DFT results

1. C-type Y2O3, nitrogen at an interstitial site: DFT-HSE06 (remark: a lower state may be missing; the guest may have taken a host atom's site; a further charge may be stable; this method missed its lab check) lowest thermodynamically stable charge state -3 e